First-principles data

Formula	Case	Theory	Mean nearest-neighbor separation [Å]	Thickness between the outermost atoms [Å]	Shortest W–X distance (X in the first shell) [Å]	Maximum first-shell bond length around tungsten [Å]
MoWS4	2D slab, both in-plane lattice constants changed by -1.5%	DFT-PBE	2.405	3.167	2.403	2.408